We ran binary-encounter-Bethe (BEB) theory on G0W0 levels//ωB97X-D3(BJ) on gaseous CMe2 (name: dimethylcarbon) (remark: this method missed its lab check; a ground state's spin is unsure) and found that its peak electron-impact TICS is 8.70 Å².
We ran rev-vdW-DF2 on Co(C5H5)(CO)2 adsorbed on the clean Al(111) surface (coverage 0.91 per nm², intact) (remark: the same calculation in r2SCAN+rVV10 missed its lab check; partly dissociated, with a bond stretched by over 18%) and found that its adsorption energy (negative if bound) is -1.49 eV.
We ran HSE06 on r²SCAN geometries on an O atom (bonded to 1 In and 2 Ga; 3.66 Å from the defect) at interstitial H (charge +1; as a hydroxyl; nearest metals Ga at 2.3 Å, Ga at 2.5 Å, Ga at 2.6 Å, Ga at 3.0 Å and Ga at 3.2 Å) in a-In-Ga-O (cation ratio In:Ga = 1:5) (remark: such values missed their lab check; a learned potential made the glass) and found that its ¹⁷O C_Q is 5.52 MHz.
When a gain peak (mostly the antisymmetric C-H stretch of CH3 bonded to N; the higher in wavenumber of 2 such) in the infrared difference spectrum (after less before, reacting groups only, field normal to the surface, 20 cm-1 line width) of the step Hf-O-H* + Hf(NMe2)4 → Hf-O-Hf(NMe2)3* + HNMe2 (earlier: HfCl4 binds at O-H and loses Cl as HCl, then H2O replaces the grafted group's Cl with OH, releasing HCl (three times)) on hydroxylated α-cristobalite SiO₂(101) (single silanols, 4.9 OH/nm²) (1.6 nm² cell) is calculated with r²SCAN+rVV10 (remark: not checked against measurements; the product may have lower forms), the integrated absorption intensity A gained per cell, as for one IR line of equal height is 18 km/mol.
When interstitial H in amorphous Sn-Zn-O with an Sn/Zn atomic ratio of 1/2 (mean over sites) is calculated with DFT-HSE06 (remark: a learned potential made the glass; not checked against measurements; in r2SCAN it would probably ionise first at some sites), the lowest Em for one H jump from metal to metal, charge -1 is 0.98 eV.
When gaseous La(iPrCp) (name: (isopropylcyclopentadienyl)lanthanum) is calculated with G0W0@ωB97X-D3(BJ)//ωB97X-D3(BJ) (remark: not checked against measurements; a ground state's spin is unsure; spin-contaminated), the IE of occupied level 13, numbered from the top with degenerate levels merged is 17.4 eV, the IE of occupied level 14, numbered from the top with degenerate levels merged is 17.8 eV, the IE of occupied level 15, numbered from the top with degenerate levels merged is 19.5 eV, the IE of occupied level 16, numbered from the top with degenerate levels merged is 22.1 eV, the IE of occupied level 17, numbered from the top with degenerate levels merged is 22.1 eV and the IE of occupied level 18, numbered from the top with degenerate levels merged is 24.4 eV.
When 4H-SiC (P63mc) with a substitutional V concentration of 1.3×10²¹/cm³ (2.78% of Si lattice sites) (periodic array of neutral dopants, site beside 4 C (quasi-cubic), at the undoped r2SCAN lattice, site symmetry m, no spin-orbit coupling) is calculated with HSE06 on r²SCAN geometries (remark: not checked against measurements; another form is close in energy, and other methods may prefer it), the computed mean position of the third-lowest in-gap impurity band in the majority-spin channel above Ev is 3.11 eV, the computed bottom of the third-lowest majority-spin impurity band in the gap (above the valence band edge) is 2.93 eV, the computed top of the third-lowest majority-spin impurity band in the gap (above the valence band edge) is 3.52 eV, the third-lowest in-gap impurity band occupancy, majority channel is 0.0 %, the share on V of the third-lowest majority-spin impurity band in the gap is 62 % and the share on V's neighbors of the third-lowest majority-spin impurity band in the gap is 7 %.
We ran optB88-vdW//rev-vdW-DF2 on CH₃OH* on Ir(211) at an EtCp precoverage of 1.6 nm⁻² (1.82 nm² cell) (remark: the same calculation in rev-vdW-DF2 missed its lab check on clean surfaces; the clean surface's cell may differ in width) and found that its change in E_ads with respect to the pristine surface (positive = less strongly bound) is 0.11 eV.
When the decomposition of adsorbed SiH₃N(C(CH₃)(NCH(CH₃)₂))(CH(CH₃)₂) to adsorbed N,N'-diisopropylacetamidinate and adsorbed SiH₃ on the Ni termination of δ-Ni₂Si(100) (indexed with b < a < c) (iPr-amd: N,N'-diisopropylacetamidinate) is calculated with r²SCAN+rVV10//rev-vdW-DF2 (remark: the same calculation in rev-vdW-DF2 missed its lab check; a lower, chelated state may have been missed; it probably has a faster way to split), the ETS − EIS, with the adsorbed reactant as initial state is 0.94 eV.
When an O atom (neighbours Zn at 1.88 Å (which has 3 O), Zn at 1.90 Å (4 O), Zn at 1.92 Å (4 O); 3.35 Å from the defect) at an O vacancy (charge 0; the missing O was bonded to 4 Zn; nearest metals Zn at 1.6 Å, Zn at 1.7 Å, Zn at 1.8 Å, Zn at 2.0 Å and Zn at 3.4 Å) in a-In-Zn-O (cation ratio In:Zn = 1:5) is calculated with r²SCAN with half a core hole (remark: such values missed their lab check; a learned potential made the glass), the change in oxygen K-edge X-ray absorption onset energy from that of the same atom without the defect is -0.65 eV and the O K-edge absorption centroid shift relative to the same atom without the defect is -0.16 eV.
We ran r²SCAN ΔSCF on r²SCAN+rVV10 geometries on a surface Al atom (bonded to 3 N, and to O of the adsorbate; level with the adsorbate-free surface's top heavy atom; Al-N 1.87 to 1.90 Å, Al-adsorbate O 1.88 Å; one of 3 alike) beside intact adsorbed Mo(CO)6 on clean (101̄0)-oriented AlN surface (coverage 1.08 per nm²) (remark: its lab check passed, but had no case like this; a bond of the surface opens) and found that its XPS chemical shift of Al 2p3/2 from the substrate component is 1.33 eV, its initial-state Al 2p3/2 chemical shift referenced to the substrate signal is 1.18 eV and its final-state (screening) contribution to the Al 2p3/2 binding energy shift from the substrate line is 0.15 eV.
We ran PBEsol ΔSCF on r²SCAN geometries on a tellurium-for-antimony substitution in gallium antimonide (charge +1, atom: Ga with 3 Sb at 2.64 to 2.65 Å and 1 Te at 2.76 Å, 2.8 Å from the defect) (remark: such values missed their lab check, which had only other elements; one k-point can split like atoms by about 0.3 eV) and found that its binding-energy shift of the Ga 2p photoemission peak from its position in the defect-free material is 0.42 eV.
We ran HSE06 on r²SCAN geometries on an O atom (bonded to 1 In and 2 Ga; 3.16 Å from the defect) at an O vacancy (charge +2; the missing O was bonded to 2 In and 1 Ga; nearest metals Ga at 2.1 Å, In at 2.3 Å, In at 2.4 Å, In at 3.4 Å and In at 3.6 Å) in a-In-Ga-O (cation ratio In:Ga = 2:1) (remark: such values missed their lab check; a learned potential made the glass) and found that its ¹⁷O C_Q is 6.30 MHz.
When thermal ALD of Ru on Ru(10-15) from Ru(dmbd)(CO)3, then O2 (doses: 10 Pa for 2 s then 100 Pa for 10 s, with 5 s purges, dmbd: 2,3-dimethylbutadiene) is calculated with a mean-field microkinetic model on r²SCAN+rVV10//rev-vdW-DF2 (worse than guessing on published processes) (remark: this model missed its lab check; every site acts as a step edge in the model; the precursor already loosens a ligand as it lands; the model has no sink for the precursor's carbon, so any that stays limits growth; saturation is unsure, as dense layers rebuild the surface; no growth of Ru, with solid RuO2 favoured; that may be false, as this functional puts deposition too far uphill), the net per-cycle Ru growth at 100 °C is 0.00 atoms/nm².
We ran HSE06-D3(BJ) on the band of the symmetric C-H stretch of CH3 bonded to Si (2 modes per cell) at the reacting site after the step SiMe3(NMe2) → SiMe3* + NMe2* on MgO(100), clean surface (1.4 nm² cell) (remark: not checked against measurements; the product may have lower forms) and found that its surface-normal component of the infrared intensity per cell is 0.6 km/mol.
We ran DFT-r2SCAN on a vacancy of Ge next to interstitial H in alpha-quartz GeO2 (space group P3121) (charge -3, C1 symmetry, atom: the defect's H, with 1 O as neighbours) and found that its largest principal self-force constant with all other atoms frozen is 16.9 eV/Å², its intermediate principal value of the onsite force-constant tensor Φii (all other atoms clamped) is 6.04 eV/Å², its smallest eigenvalue of the on-site force-constant matrix with all other atoms held fixed is 3.50 eV/Å² and its ΔZPE (H − D, harmonic approximation) is 77 meV.